First-principles data

At the the mean of r2SCAN and BEEF-vdW level, oxygen on a monolayer of Cu on Ir on Os(0001) at -2% strain shows a O adsorption energy at 1/4 ML of -1.91 eV and an energy of swapping the top two layers under oxygen of 0.37 eV/atom.
At the r2SCAN (our DFT code, free layers: 2, k points: 12, layers: 4, spin orbit: False) level, a -1%-strained rhenium (0001) surface with adsorbed O atoms shows a O adsorption energy at 1/4 ML of -3.82 eV and a upright O vibration at 1/4 ML of 550 cm⁻¹.
At the r2SCAN (VASP, unrelaxed, k points: 4) level, a-Ti₀.₃₃Si₀.₆₇/Si (contact sample 1, dopant: P_Si, plane 5, site 1, NN: 4 Si) shows a segregation energy from the bulk of -0.35 eV and a shift of the electron barrier of -0.997 eV.
According to HSE06 (VASP, on relaxed structures), S migration along the Si⁰–Si²⁺–O path at the Si(001)/SiO₂ interface (model A, entry 30, Si–Si distance 2.39 Å, Si–O–Si angle 141°) has an energy change in the hop of 1.55 eV.
At the r2SCAN (our DFT code, on a learned potential's structure, mesh ang: 32) level, a GB in Ru with boundary plane (11-21) shows a boundary energy of 1.03 J/m².
At the PET-MAD (a learned potential) level, P migration along the Si⁰–Si²⁺–O path at the Si(110)/SiO₂ interface (model A, entry 40, Si–Si distance 2.33 Å, Si–O–Si angle 145°) shows a migration barrier of 0.46 eV.
According to HSE06 (VASP), O₂ on 1 ML Mo/W(110) with 3/8 ML coadsorbed oxygen (beside the pair) has a O2 dissociation barrier of 0.10 eV, a O2 dissociative adsorption energy of -6.92 eV and a work function before O2 arrives of 5.07 eV.
According to PET-MAD (a learned potential), the (110) twist grain boundary (Σ = 3) of Cu with a solute S atom in place of the tight-site Cu atom has a segregation energy per defect of -0.59 eV and an excess volume of 0.691 Å.
According to BEEF-vdW (VASP, free layers: 3, k points: 16, layers: 6), adsorbed oxygen on a single-layer Cu skin on Ru(0001) (slab strained by +3%) has a O adsorption energy at 1/4 ML of -1.77 eV, a O adsorption energy from 1/4 to 1/2 ML of -0.72 eV and a O adsorption energy from 1/2 to 1 ML of 0.55 eV.
According to the mean of r2SCAN and BEEF-vdW, oxygen on a monolayer of Pt on Ir(111), after 1000 L of O2 at 250 K has an adsorption energy of the last O atoms of -0.64 eV and a mean O adsorption energy of -0.57 eV.
According to r2SCAN (our DFT code, unrelaxed), C for Ge in the film (site 11, with 6 Ti and 2 Si as neighbours) at a contact of amorphous Ti0.50(Si,Ge)0.50 on Si0.5Ge0.5, sample 10 has a segregation energy from the bulk of -0.28 eV and a shift of the electron barrier of -0.01 eV.
According to kinetic Monte Carlo on BEEF-vdW (VASP), oxygen adsorbed on Rh(111) after dosing 30 L O₂ at 200 K has an oxygen coverage of 0.36 ML.
According to HSE06 (CP2K, on a learned potential's structure, mesh: 2), Ge hopping along Si⁰-Si³⁺-O at a Si(110)/SiO2 interface, model D (entry 14: Si-Si 2.34 Å, Si-O-Si 127°) at -0.1% strain has a formation energy relative to the atom in crystalline Si of 3.78 eV.
According to r2SCAN (VASP, four layers), oxygen on a monolayer of Mo on Rh on Ir(111) has a O adsorption energy at 1/4 ML of -4.37 eV and a O adsorption energy from 1/4 to 1/2 ML of -4.35 eV.
At the kinetic Monte Carlo on BEEF-vdW (VASP) level, the O adlayer formed by exposing a monolayer of Ru on Re(0001) to 15 langmuir of O₂ at 400 K shows an oxygen coverage of 0.55 ML.
According to HSE06, oxygen diffusion along O–Si⁴⁺–O around site 23 in model A of the Si(110)/SiO₂ interface (Si–O–Si bond angles of 142° and 121°) has a migration barrier of 1.43 eV.